MgTe9 in C2, monoclinic (temperature: 600, bands: hse06, carriers: holes, doping: 19) was studied in AMSET without the carriers' screening of phonons (r2SCAN's bands fitted to HSE06's, with spin-orbit coupling), where its AMSET hole drift mobility at T = 600 K equals 27 cm²/(V s), its second-best-axis μ_p at 600 K computed with AMSET equals 31 cm²/(V s), its relative contribution of polar optical phonons to hole scattering in the pure crystal at 600 K equals 86 %, its hole POP scattering rate at 600 K (undoped crystal) equals 56.9 per ps, its μ_h (p = 10¹⁹ cm⁻³, 600 K, AMSET) equals 24 cm²/(V s) and its p-type conductivity at p = 10¹⁹ cm⁻³ and 600 K (AMSET) equals 39 S/cm. Within AMSET without the carriers' screening of phonons (r2SCAN's bands fitted to HSE06's, with spin-orbit coupling), MgSb4Zn3 in Pc, monoclinic (temperature: 600, bands: hse06, carriers: holes, doping: 19) is found to have an AMSET hole drift mobility at T = 600 K of 120 cm²/(V s), a second-best-axis μ_p at 600 K computed with AMSET of 71 cm²/(V s), a relative contribution of polar optical phonons to hole scattering in the pure crystal at 600 K of 96 %, a hole POP scattering rate at 600 K (undoped crystal) of 39.1 per ps, a μ_h (p = 10¹⁹ cm⁻³, 600 K, AMSET) of 104 cm²/(V s) and a p-type conductivity at p = 10¹⁹ cm⁻³ and 600 K (AMSET) of 166 S/cm. Cu2TaTe4Tl in C2, monoclinic (temperature: 600, bands: hse06, carriers: holes, doping: 19) was studied in AMSET (r2SCAN's bands fitted to HSE06's, with spin-orbit coupling), where its AMSET hole drift mobility at T = 600 K equals 6 cm²/(V s), its second-best-axis μ_p at 600 K computed with AMSET equals 7 cm²/(V s), its relative contribution of polar optical phonons to hole scattering in the pure crystal at 600 K equals 98 %, its hole POP scattering rate at 600 K (undoped crystal) equals 284.5 per ps, its μ_h (p = 10¹⁹ cm⁻³, 600 K, AMSET) equals 14 cm²/(V s) and its p-type conductivity at p = 10¹⁹ cm⁻³ and 600 K (AMSET) equals 22 S/cm. CdCuScTe4Tl2 in Cm, monoclinic was studied in AMSET without the carriers' screening of phonons (r2SCAN's bands fitted to HSE06's, with spin-orbit coupling), where its AMSET hole drift mobility at T = 600 K equals 14 cm²/(V s), its p-type PF_max (AMSET, 600 K) equals 6.5 μW/(cm K²), its AMSET thermopower at 600 K for 10¹⁹ cm⁻³ hole doping equals 360 uV/K, its peak p-type ZT at 600 K with an assumed lattice thermal conductivity equals 0.31, its second-best-axis μ_p at 600 K computed with AMSET equals 17 cm²/(V s) and its hole POP scattering rate at 600 K (undoped crystal) equals 242.4 per ps. Ag2BGaO4 in I-4, tetragonal was studied in AMSET without the carriers' screening of phonons (r2SCAN's bands fitted to HSE06's, with spin-orbit coupling), where its AMSET hole drift mobility at T = 600 K equals 0.0 cm²/(V s), its p-type PF_max (AMSET, 600 K) equals 2.6 μW/(cm K²), its AMSET thermopower at 600 K for 10¹⁹ cm⁻³ hole doping equals 627 uV/K, its peak p-type ZT at 600 K with an assumed lattice thermal conductivity equals 0.15, its second-best-axis μ_p at 600 K computed with AMSET equals 0.0 cm²/(V s) and its hole POP scattering rate at 600 K (undoped crystal) equals 862.9 per ps. Cd2HgMg4Sb16Zn in I222, orthorhombic (temperature: 600, bands: hse06, carriers: holes, doping: 19) was studied in AMSET without the carriers' screening of phonons (r2SCAN's bands fitted to HSE06's, with spin-orbit coupling), where its AMSET hole drift mobility at T = 600 K equals 37 cm²/(V s), its second-best-axis μ_p at 600 K computed with AMSET equals 33 cm²/(V s), its relative contribution of polar optical phonons to hole scattering in the pure crystal at 600 K equals 89 %, its hole POP scattering rate at 600 K (undoped crystal) equals 79.2 per ps, its μ_h (p = 10¹⁹ cm⁻³, 600 K, AMSET) equals 32 cm²/(V s) and its p-type conductivity at p = 10¹⁹ cm⁻³ and 600 K (AMSET) equals 52 S/cm. Cu4WO5 in I-4 (temperature: 600, bands: hse06, carriers: holes, doping: 19) was studied in AMSET without the carriers' screening of phonons (r2SCAN's bands fitted to HSE06's, with spin-orbit coupling), where its AMSET hole drift mobility at T = 600 K equals 4 cm²/(V s), its second-best-axis μ_p at 600 K computed with AMSET equals 1 cm²/(V s), its relative contribution of polar optical phonons to hole scattering in the pure crystal at 600 K equals 89 %, its hole POP scattering rate at 600 K (undoped crystal) equals 236.4 per ps, its μ_h (p = 10¹⁹ cm⁻³, 600 K, AMSET) equals 4 cm²/(V s) and its p-type conductivity at p = 10¹⁹ cm⁻³ and 600 K (AMSET) equals 6 S/cm. CdSb3Zn2 in P21/c, monoclinic (temperature: 600, bands: hse06, carriers: holes, doping: 19) was studied in AMSET without the carriers' screening of phonons (r2SCAN's bands fitted to HSE06's, with spin-orbit coupling), where its AMSET hole drift mobility at T = 600 K equals 144 cm²/(V s), its second-best-axis μ_p at 600 K computed with AMSET equals 69 cm²/(V s), its relative contribution of polar optical phonons to hole scattering in the pure crystal at 600 K equals 94 %, its hole POP scattering rate at 600 K (undoped crystal) equals 33.5 per ps, its μ_h (p = 10¹⁹ cm⁻³, 600 K, AMSET) equals 115 cm²/(V s) and its p-type conductivity at p = 10¹⁹ cm⁻³ and 600 K (AMSET) equals 185 S/cm.